Simulation summary

compound; symmetry; case; functional; electron affinity (EA) [eV]; observed
(010) alpha-tin(II) sulfide surface; Pnma, no. 62; t_film = 6.0 Å; HSE06; 4.18; SnS (Pnma): electron affinity = 3.65 eV (single crystal, 300 K, XPS and IPES)
(11-20) Cd2PCl surface; R3m, no. 160; t_film = 4.3 Å; PBEsol; 3.75; -